Simulation summary

gaseous Mn(guan)2, guan: N,N'-diisopropyl-2-dimethylamidoguanidinato by PBE0-D3(BJ) -> shortest Mn-N distance (centre to ligand) 2.108 Å, longest Mn-N distance (centre to ligand) 2.111 Å, intrinsic atomic orbital charge on the central Mn 1.29 e, Bader charge on the central Mn 1.39 e